crystal & symmetry & system & functional & remark & result \\
\hline
SiO2(101) (α-cristobalite, 4.9 single silanols/nm²) & - & band of the bend of CH bonded to two C and Ir (the 2nd highest in wavenumber of 8 such; 2 modes per cell) at the reacting site after the step O-H* + Ir(EtCp)(cod) → O-Ir(cod)* + EtCpH (cod = 1,5-cyclooctadiene), 1.6 nm² cell & DFT-PBEsol & such values missed their lab check in r2SCAN+rVV10; another conformer than in r2SCAN+rVV10; the product may have lower forms & intensity-weighted harmonic frequency ΣI_iω_i/ΣI_i 1322 cm⁻¹ \\
β-Si3N4(0001) with NH2 and NH coverages of 6.0 and 6.0 nm⁻² & - & band of the N-H stretch of hydrogen-bonded NH bonded to two Si (the lower in wavenumber of 2 such; one mode per cell) at the reacting site before the step N-H* + N-Hf(NH2)3* → (N)2Hf(NH2)2* + NH3 (earlier: HfCl4 binds at N-H and loses Cl as HCl, then NH3 replaces the grafted group's Cl with NH2, releasing HCl (three times)), 1.5 nm² cell & DFT-PBEsol & such values missed their lab check in r2SCAN+rVV10 & harmonic vibrational frequency 2871 cm⁻¹ \\
clean Si(001)-2×1 & - & band of the antisymmetric Ge-H stretch of GeH2 bonded to two Ge (mixed with the Ge-H stretch of GeH2 bonded to Ge; one mode per cell) at the reacting site after the step Ge2H6(g) → Ge2H5* + H* (at the two atoms of one dimer (bare Ge and bare Ge)), 2.4 nm² cell & DFT-PBEsol & the product may have lower forms & harmonic vibrational frequency 2059 cm⁻¹ \\
amorphous InGaZnO4 with 6.9 OH/nm² & - & band of the Ga-O stretch of O bonded to Ga and Zn (mixed with the motion of the slab's own bonds; Zn-O stretch of O bonded to Ga and Zn; one mode per cell) at the reacting site after the step O-H* + O-ZnEt* → (O)2Zn* + C2H6 (earlier: ZnEt2 binds at O-H and loses Et as C2H6), 1.2 nm² cell & r²SCAN+rVV10 & such values missed their lab check in r2SCAN+rVV10; one small patch, and a learned potential made the glass; the product may have lower forms & harmonic vibrational frequency 628 cm⁻¹; harmonic frequency with H replaced by D 625 cm⁻¹ \\
(-111) facet of monoclinic HfO2 hydroxylated to 2.3 terminal and 2.3 bridging OH sites per nm² & - & band of the O-H stretch of hydrogen-bonded OH bonded to two Hf (one mode per cell) at the reacting site before the step O-H* + GaEt3 → O-GaEt2* + C2H6, 1.3 nm² cell & r²SCAN+rVV10 & such values missed their lab check in r2SCAN+rVV10 & harmonic vibrational frequency 3112 cm⁻¹; harmonic frequency with H replaced by D 2270 cm⁻¹ \\
wurtzite GaN & P63mc & Si on Ga's site next to interstitial F, charge 0, Cs symmetry, local vibrational mode: the 6th highest of 10 found about its light atoms, shared by the defect's F and Si, in a phonon gap & DFT-r2SCAN & its lab check passed, but had no case like this; further local modes may be missing & harmonic frequency 447 cm⁻¹; harmonic LVM frequency ω with ³⁰Si instead of ²⁸Si as the defect Si atom 444 cm⁻¹ \\
4H-silicon carbide & - & B_Si-P_Si pair, 4H polytype, charge 0, Cs symmetry, local vibrational mode: the 2nd highest of 3 found about its light atoms, in a phonon gap & HSE06 at r²SCAN's lattice & its lab check passed, but had no case like this; the defect has a further local mode, which wasn't calculated & harmonic frequency 718 cm⁻¹ \\
bare Ru(0001) surface & - & band of the skeletal bend at N bonded to two C and two Ru (mixed with the skeletal bend at Ru bonded to N and 9 Ru; torsion of CH3 bonded to N; the lower in wavenumber of 2 such; one mode per cell) at the reacting site after the step Ta(NMe2)5 → Ta(NMe2)4* + NMe2*, 1.0 nm² cell & rev-vdW-DF2 & such values missed their lab check in r2SCAN+rVV10; the product may have lower forms & harmonic vibrational frequency 315 cm⁻¹ \\
bare Mo(110) & - & band of the Zn-C stretch of CH2 bonded to C and Zn (one mode per cell) at the reacting site after the step ZnEt2 → ZnEt* + Et*, 1.1 nm² cell & DFT-PBEsol & such values missed their lab check in r2SCAN+rVV10; the product may have lower forms & harmonic vibrational frequency 494 cm⁻¹ \\
Ir(111) surface with a (2×2) overlayer of O in fcc hollows at 0.25 ML coverage & - & band of the skeletal bend at CH bonded to two C and Ir (mixed with the skeletal bend at Ir bonded to two C and 9 Ir; bend of CH bonded to two C and Ir; the highest in wavenumber of 4 such; 2 modes per cell) at the reacting site after the step RuCp2 → Ru(C5H5)* + C5H5*, 1.0 nm² cell & DFT-PBEsol & such values missed their lab check in r2SCAN+rVV10; the product may have lower forms & intensity-weighted harmonic frequency ΣI_iω_i/ΣI_i 754 cm⁻¹ \\
hydroxylated α-Al2O3(0001) slab bearing 15.3 bridging OH per square nanometer of surface & - & band of the bend of OH bonded to two Al and Ru (the higher in wavenumber of 2 such; one mode per cell) at the reacting site after the step Ru(dmbd)(CO)3 → Ru(dmbd)(CO)2* + CO (dmbd = 2,3-dimethylbutadiene), 1.4 nm² cell & rev-vdW-DF2 & such values missed their lab check in r2SCAN+rVV10; the product may have lower forms & harmonic vibrational frequency 1129 cm⁻¹ \\